First-principles data

Formula, Space group, Method, Computed bandgap [eV]
BiSc(BO3)2, R-3, G0W0 with spin-orbit coupling, 5.2